Formula  Symmetry  System  Theory  Mean transverse strain [%]
WTa<sub>2</sub>Hf<sub>3</sub>N<sub>6</sub>  P3m1, #156  uniaxially strained by +3% along [11-20]  r²SCAN  -0.725
Ag8In3Sn  R3m  +1% uniaxial strain along [0001]  r²SCAN  -0.324
Zn<sub>4</sub>CdMg<sub>2</sub>O<sub>7</sub>  R3m, #160  uniaxially strained by -3% along [0001]  r²SCAN  0.924
TlCs<sub>2</sub>Cl<sub>5</sub>  I4mm, #107  uniaxially strained by +1.5% along [110]  HSE  -0.506